When MgHgSbBr in R3m is calculated with GGA-PBEsol, the density is 5.122 g/cm³, the mean distance to the nearest neighbour is 2.657 Å, the lattice constant a is 4.750 Å, the lattice constant c is 21.23 Å and the mean distance from the Sb site to its 4 nearest neighbours is 2.741 Å. We ran GGA-PBEsol on V<sub>2</sub>MoSe<sub>6</sub> in P4<sub>2</sub>/mnm and found that its density is 6.187 g/cm³, its mean distance to the nearest neighbour is 2.382 Å, its lattice constant a is 6.015 Å, its lattice constant c is 9.965 Å and its mean distance from the Se site to its 3 nearest neighbours is 2.452 Å. We ran rVV10 on PtOS in P3m1 and found that its density is 9.085 g/cm³, its mean distance to the nearest neighbour is 2.248 Å, its lattice constant a is 3.413 Å, its lattice constant c is 4.406 Å and its mean distance from the S site to its 6 nearest neighbours is 2.627 Å. When ZnFe2Se4 in Fd-3m is calculated with GGA-PBE, the density is 6.102 g/cm³, the mean distance to the nearest neighbour is 2.429 Å, the lattice constant a is 10.24 Å and the mean distance from the Fe site to its 6 nearest neighbours is 2.423 Å. When antiperovskite Ti<sub>3</sub>InC in Pm-3m is calculated with GGA-PBEsol, the density is 6.061 g/cm³, the mean distance to the nearest neighbour is 2.274 Å, the lattice constant a is 4.200 Å and the mean distance from the In site to its 12 nearest neighbours is 2.970 Å. Experimentally, it has a = 4.207 Å (perovskite, carbon content approximate). We ran GGA-PBEsol on ZrSi<sub>7</sub>C<sub>5</sub>Ge<sub>3</sub> in Pm and found that its density is 4.375 g/cm³, its mean distance to the nearest neighbour is 2.003 Å, its lattice constant a is 5.870 Å, its lattice constant b is 3.092 Å, its lattice constant c is 11.94 Å and its β of the conventional cell is 97.66 °. We ran rev-vdW-DF2 on Sn<sub>2</sub>SiC in P-6m2 and found that its density is 4.551 g/cm³, its mean distance to the nearest neighbour is 2.345 Å, its lattice constant a is 4.062 Å, its lattice constant c is 7.086 Å and its mean distance from the Sn site to its 3 nearest neighbours is 2.345 Å. We ran GGA-PBE on SrSc<sub>2</sub>NbO<sub>6</sub> in R32 and found that its density is 4.648 g/cm³, its mean distance to the nearest neighbour is 2.014 Å, its lattice constant a is 5.692 Å, its lattice constant c is 14.00 Å and its mean distance from the Nb site to its 3 nearest neighbours is 1.939 Å. We ran r2SCAN meta-GGA on B1 AgBr and found that its density is 6.448 g/cm³, its mean distance to the nearest neighbour is 2.892 Å, its lattice constant a is 5.783 Å and its mean distance from the Br site to its 6 nearest neighbours is 2.892 Å. In experiments on it, the density is 6.47 g/cm³ (single crystal, 293 K) and a = 5.77 Å (sodium chloride structure, 298 K). We ran GGA-PBE on SrNbAsO<sub>6</sub> in P312 and found that its density is 4.639 g/cm³, its mean distance to the nearest neighbour is 1.966 Å, its lattice constant a is 5.189 Å, its lattice constant c is 5.396 Å and its mean distance from the Sr site to its 6 nearest neighbours is 2.574 Å. When BAl2P2As in Imm2 is calculated with GGA-PBEsol, the density is 3.091 g/cm³, the mean distance to the nearest neighbour is 2.224 Å, the lattice constant a is 3.639 Å, the lattice constant b is 3.674 Å, the lattice constant c is 16.20 Å and the mean distance from the B site to its 4 nearest neighbours is 2.133 Å. We ran GGA-PBE on Ti2YScO6 in P3m1 and found that its density is 4.918 g/cm³, its mean distance to the nearest neighbour is 2.152 Å, its lattice constant a is 3.547 Å, its lattice constant c is 10.09 Å and its mean distance from the Ti site to its first shell of neighbours is 2.133 Å. We ran rev-vdW-DF2 on ordered W<sub>0.5</sub>Mo<sub>0.5</sub>S<sub>2</sub> in P-6m2 and found that its density is 6.291 g/cm³, its mean distance to the nearest neighbour is 2.413 Å, its lattice constant a is 3.170 Å, its lattice constant c is 12.38 Å and its mean distance from the S site to its 3 nearest neighbours is 2.413 Å. When B<sub>2</sub>NSb in C2/m is calculated with rVV10, the density is 4.896 g/cm³, the mean distance to the nearest neighbour is 1.707 Å, the lattice constant a is 14.46 Å, the lattice constant b is 2.765 Å, the lattice constant c is 5.698 Å and the β of the conventional cell is 110.4 °. When ZnTe in F-43m (+0.8% biaxial strain in the (001) plane) is calculated with GGA-PBEsol, the density is 5.696 g/cm³, the mean distance to the nearest neighbour is 2.634 Å, the shortest distance from Te to its first shell of neighbours is 2.634 Å, the longest distance from Te to its first shell of neighbours is 2.634 Å and the strain normal to the (001) plane is -0.908 %. In experiments on unstrained ZnTe (F-43m), the density is 5.636 g/cm³ (300 K). We ran GGA-PBEsol on Mg<sub>3</sub>MnO<sub>4</sub> in Pm-3m (-1% isotropic strain within the (001) plane) and found that its density is 4.163 g/cm³, its mean distance to the nearest neighbour is 2.110 Å, its shortest distance from Mg to its first shell of neighbours is 2.110 Å, its longest distance from Mg to its first shell of neighbours is 2.149 Å and its strain normal to the (001) plane is 0.835 %.